Simulation summary

Calculations on Zn2P2S6 (C2/c) with r2SCAN+rVV10 yield a formation energy per atom of -0.49 eV atom⁻¹.
With r2SCAN, we obtain for MnFe2B3 (Pmma, no. 51) a formation energy per atom of -0.19 eV atom⁻¹.
Calculations on Ba4CaSi2Sb (I4/mcm) with r2SCAN yield a formation energy per atom of -0.73 eV atom⁻¹.
Calculations on Y11Hf16N28 (R-3m) with r2SCAN yield a formation energy per atom of -1.95 eV atom⁻¹.